First-principles data

formula, space group, case, functional, remark, result
Nb1 Ni4, I4/m, -, MS1, -, density of states within about 0.2 eV of the Fermi level 1.172 states/eV per atom
Ag1 Nb3 Ru4, I4/mmm, -, DFT (PBEsol), -, density of states within about 0.2 eV of the Fermi level 0.379 states/eV per atom; shear modulus (Hill average) 94.69 GPa; Young's modulus (Hill average) 251.7 GPa; elastic constant C11 392.5 GPa; elastic constant C12 159.6 GPa; elastic constant C13 192.3 GPa
Ge3 Rh1 Sr1, I4mm, 2.5 GPa, vdW-DF2, -, density of states within about 0.2 eV of the Fermi level 0.404 states/eV per atom
Al1 As4 N1 Sb4, I-4, cell parameters taken from Sb4GaNAs4, DFT (PBEsol), -, density of states within about 0.2 eV of the Fermi level 0.212 states/eV per atom
Cr1 Mo3 Ta1 Zr1, R3m, -, HSE06 hybrid DFT, "doubtful: the average over energy may be far from the value at the Fermi level itself, and can even change the other way", density of states within about 0.2 eV of the Fermi level 0.421 states/eV per atom
L12 NbRu3, -, biaxially strained by -1.6% in the (111) plane, r2SCAN meta-GGA, -, "density of states within about 0.2 eV of the Fermi level 1.004 states/eV per atom; mean Fermi velocity 5.261 10⁵ m/s; energy relative to the unstrained cell 14.50 meV/atom; mean in-plane stress, positive in tension -10.39 GPa"
C1 Hf4 O3, P4/mmm, -, DFT (PBEsol), -, density of states within about 0.2 eV of the Fermi level 0.406 states/eV per atom
Ga2 N1 P1, P3m1, biaxially strained by +2.4% in the (10-10) plane, OFR2, "doubtful: the average over energy may be far from the value at the Fermi level itself, and can even change the other way", density of states within about 0.2 eV of the Fermi level 0.080 states/eV per atom
Ag5 Y1, F-43m, -, DFT (PBEsol), -, density of states within about 0.2 eV of the Fermi level 0.551 states/eV per atom
TiWSi4, F222, -, HSE12s, -, density of states within about 0.2 eV of the Fermi level 0.194 states/eV per atom
Ga2 Hf3 N2 Nb1, P3m1, -, BEEF-vdW, -, density of states within about 0.2 eV of the Fermi level 0.451 states/eV per atom
MgPt2In, Pmm2, -, DFT (PBEsol), -, density of states within about 0.2 eV of the Fermi level 0.268 states/eV per atom; mean Fermi velocity 10.32 10⁵ m/s; shear modulus (Hill average) 36.25 GPa; Young's modulus (Hill average) 100.8 GPa; Poisson's ratio (Hill average) 0.390; longitudinal speed of sound in a polycrystal 3.880 km/s